DFT results

CoNiAs (#62) by DFT-r2SCAN → ρλ along the worst axis 47.8 ×10⁻¹⁶ Ω m²
FePd9Ag2 (#123) by DFT-r2SCAN → ρλ along the worst axis 10.5 ×10⁻¹⁶ Ω m², transport spin polarisation 49 %
BaYAg2 (#123) by DFT-r2SCAN → ρλ along the worst axis 13.3 ×10⁻¹⁶ Ω m²
TmPt2Si2 (I4/mmm) by DFT-r2SCAN → ρλ along the worst axis 12.5 ×10⁻¹⁶ Ω m²
Ag4Ga3Al (#12) by DFT-r2SCAN → ρλ along the worst axis 12.7 ×10⁻¹⁶ Ω m²
SrCu4As3 (#123) by DFT-r2SCAN → ρλ along the worst axis 20.1 ×10⁻¹⁶ Ω m²
ScTeSe4 (#12) by r²SCAN+rVV10 → ρλ along the worst axis 46.4 ×10⁻¹⁶ Ω m²
La2Rh4AuSn3 (#115) by DFT-r2SCAN → ρλ along the worst axis 41.2 ×10⁻¹⁶ Ω m²
Ba2SrGe6 (#71) by DFT-r2SCAN → ρλ along the worst axis 271 ×10⁻¹⁶ Ω m²
SrCaPdCu (#38) by DFT-r2SCAN → ρλ along the worst axis 29.0 ×10⁻¹⁶ Ω m²
NiVO4 (#12) by r²SCAN+U → ρλ along the worst axis 261 ×10⁻¹⁶ Ω m², transport spin polarisation 100 %
Ca2IrSi (#160) by r²SCAN+rVV10 → ρλ along the worst axis 26.8 ×10⁻¹⁶ Ω m²
Pd2CuZn3Al3 (#189) by DFT-r2SCAN → ρλ along the worst axis 16.6 ×10⁻¹⁶ Ω m²
LaY2Mg3Pt3 (#38) by DFT-r2SCAN → ρλ along the worst axis 33.1 ×10⁻¹⁶ Ω m²
Ti4WRh3 (#123) by DFT-r2SCAN → ρλ along the worst axis 26.7 ×10⁻¹⁶ Ω m²
V2NiB2 (P4/mbm) by DFT-r2SCAN → ρλ along the worst axis 14.4 ×10⁻¹⁶ Ω m²
La4CoGe (#15) by DFT-r2SCAN → ρλ along the worst axis 46.1 ×10⁻¹⁶ Ω m², transport spin polarisation 33 %
YRu6P4 (#187) by DFT-r2SCAN → ρλ along the worst axis 36.3 ×10⁻¹⁶ Ω m²
Ba2Zn7In (#115) by DFT-r2SCAN → ρλ along the worst axis 23.8 ×10⁻¹⁶ Ω m²
ZrTiCo2Ir2Zn2 (#115) by DFT-r2SCAN → ρλ along the worst axis 37.3 ×10⁻¹⁶ Ω m²
Sc3Al5 (#62) by DFT-r2SCAN → ρλ along the worst axis 27.4 ×10⁻¹⁶ Ω m²
Y3InTe2 (#71) by r²SCAN+rVV10 → ρλ along the worst axis 61.2 ×10⁻¹⁶ Ω m²
Ti3Ru (#71) by DFT-r2SCAN → ρλ along the worst axis 13.0 ×10⁻¹⁶ Ω m²
Hf4AlAsN2 (#187) by DFT-r2SCAN → ρλ along the worst axis 27.7 ×10⁻¹⁶ Ω m²
Ba2Ag5Ga3 (#115) by DFT-r2SCAN → ρλ along the worst axis 37.1 ×10⁻¹⁶ Ω m²
Y10Si3Sb3 (#189) by DFT-r2SCAN → ρλ along the worst axis 31.2 ×10⁻¹⁶ Ω m²
Zr4Fe2Al5 (P2/m) by DFT-r2SCAN → ρλ along the worst axis 27.8 ×10⁻¹⁶ Ω m², transport spin polarisation 12 %
Mg4AuZn3 (#166) by DFT-r2SCAN → ρλ along the worst axis 10.4 ×10⁻¹⁶ Ω m²
Pd4AgAu (Cmmm) by DFT-r2SCAN → ρλ along the worst axis 11.6 ×10⁻¹⁶ Ω m²
Ba4Pt2Ag5 (#10) by DFT-r2SCAN → ρλ along the worst axis 43.3 ×10⁻¹⁶ Ω m²
Ag6IrCl12 (#148) by r²SCAN+rVV10 → ρλ along the worst axis 213 ×10⁻¹⁶ Ω m²
La4AuGaO (#63) by DFT-r2SCAN → ρλ along the worst axis 127 ×10⁻¹⁶ Ω m²